First-principles data

HSE06 hybrid DFT gives hafnium-site tungsten adjacent to a hafnium monovacancy (W(Hf)–V(Hf)) in monoclinic hafnium dioxide (charge -1, spin 1/2, about C1 symmetry, nucleus: Hf with 7 O at 2.05 to 2.21 Å, 2.11 Å from the atom with the most spin) (remark: this charge is never the stable one; the isotropic part lacks core polarization) an isotropic ¹⁷⁷Hf hyperfine coupling a of -25.4 MHz and an axial ¹⁷⁷Hf hyperfine coupling b (A∥ = a + 2b) of -0.63 MHz.